Simulation summary

Within r2SCAN meta-GGA, NdRh₂B₂C [I4/mmm, tetragonal] is found to have a first-neighbor distance r(B–C) of 1.50 Å, a first-neighbor distance r(Rh–B) of 2.20 Å and a first-neighbor distance r(Nd–C) of 2.72 Å.